DFT results

1. Nb2WTiO8 (space group Cmmm), (010) surface, 3.4 Å film: r2SCAN+rVV10 work function φ 5.44 eV
2. cubic magnesium germanide, Y-for-Mg substitution (Y_Mg), 1 out of 32: PET-OMAD-S (machine-learned potential) substitutional energy -0.54 eV
3. Ta2W (space group I4/mmm), (001) surface, 19.5 Å film: WC DOS near EF (about ±0.2 eV) 0.889 states/eV per atom
4. Ni6InSb (space group #187), neutral Sb antisite on the Ni site (Sb_Ni) (site 1 of 2), 24 atoms per supercell, pure elements as reference: r2SCAN+rVV10 formation energy E_f 1.77 eV
5. ZrNi6Al (space group #123): N12 DOS near EF (about ±0.4 eV) 0.784 states/eV per atom
6. Al2SSe2 (space group #109), Sb-for-S substitution (Sb_S), 1 out of 6: r2SCAN+rVV10 total spin moment ms of the cell 1 μ_B, largest local magnetic moment (spin contribution) 0.361 μ_B
7. Nb5Ru6Pd (space group Immm), (001) surface, 19.1 Å film: PET-OMat-S (machine-learned potential) surface energy γ 2.40 J/m^2
8. Ti4Mo3Al9 (space group #123), neutral Mo monovacancy (V_Mo) (site 2 of 2), calculated in a cell of 32 atoms: DFT-r2SCAN mean outward relaxation of the nearest neighbours around the defect -0.004 Å, largest displacement of a host atom 0.031 Å
9. ordered Cd0.125Zn0.875Te (space group #156), neutral Te monovacancy (V_Te) (site 8 of 8), calculated in a cell of 48 atoms: DFT-HSE06 mean outward relaxation of the nearest neighbours around the defect -0.058 Å, largest displacement of a host atom 1.267 Å
10. AgHgSI (space group #19), Te-for-I substitution (Te_I), 1 out of 8: DFT-HSE06 substitutional energy 2.02 eV
11. Cd3SSeTe (space group #186): Stillinger-Weber (force field) (remark: without LO-TO splitting) maximum zone-center phonon frequency (no LO-TO splitting) 351 cm⁻¹
12. SnPtS3Te (space group Cm), P substituting for Te (site 1 of 2), 1 in 4: rVV10 DOS near EF (about ±0.4 eV) 0.285 states/eV per atom
13. LiBa2RuO6 (space group Fm-3m), Sr substituting for Ba, 1 in 8: DFT-HSE06 (remark: doubtful: it includes the strain energy of another functional's geometry) substitutional energy -0.74 eV
14. Tl4InBr5 (space group I4/m), (100) surface, 5.2 Å film: GW (G₀W₀@r2SCAN) calculated bandgap 4.95 eV
15. Ga2Al6B8CN15 (space group P1): HISS calculated largest spacing between adjacent energy levels near the Fermi level 2.445 eV, largest local magnetic moment (spin contribution) 0.365 μ_B
16. ZrIr2Pd (space group #123), neutral Pd antisite on the Zr site (Pd_Zr), calculated in a cell of 32 atoms: DFT-HSE06 DOS near EF (about ±0.4 eV) 0.623 states/eV per atom
17. LiBC (space group P63/mmc), (11-20) surface, 6.9 Å film: HSE06@PBE calculated bandgap 1.73 eV
18. YSc4Al3N8 (space group #160): SevenNet-l3i5+D3(BJ) (machine-learned potential) elastic stiffness constant C44 124.8 GPa, Poisson's ratio νH in the Hill approximation 0.267
19. Hf2Fe2Ir4CoNi3Ga4 (space group Fmm2): DFT-PBEsol cell volume per atom 13.4 Å^3/atom
20. anti-NiAs-type rhodium monoboride, neutral B monovacancy (V_B), calculated in a cell of 32 atoms: DFT-r2SCAN DOS near EF (about ±0.4 eV) 0.192 states/eV per atom
21. La2Pd2Au3 (001) surface (space group #12), 20.1 Å slab: PET-OMAD-S (machine-learned potential) surface energy γ 1.08 J/m^2
22. RuAl2 (space group #139), Co-for-Al substitution (Co_Al), 1 out of 32: DFT-r2SCAN (remark: doubtful: the moment doesn't fit the electron count, so bands are partly filled on this k-mesh) total spin moment ms of the cell 0.694 μ_B, largest local magnetic moment (spin contribution) 1.459 μ_B
23. ordered Ga0.5Al1.5BAs3 (space group #156), Ge-for-As substitution (Ge_As) (site 3 of 6), 1 out of 24: DFT-r2SCAN substitutional energy 1.95 eV
24. Co2Pt2Ni3 (space group C2/m), (100) surface, 12.0 Å film: HSE12s (remark: doubtful: the run may have ended in a false, metastable or unconverged electronic or spin state) work function φ 4.11 eV